Computed values

Mg3Pd6Ag2Au (C2/m), +0.8% biaxial strain in the (001) plane | EAM (force field) (remark: doubtful: it relaxed to a cell whose proportions differ from the given one's by over 8%; without LO-TO splitting) | highest zone-center phonon frequency 332 cm⁻¹